Simulation summary

crystal  symmetry  system  functional  remark  result
(0001) trigonal Y2O2S surface  -  top layer O, then Y, from the bulk band edges  HSE06  -  CBM depth below vacuum 1.8 eV
Tm2O3  Ia-3  (111) surface, ending in 3 O over 3 O and 3 O  r2SCAN  4f levels left out  computed surface gap 3.61 eV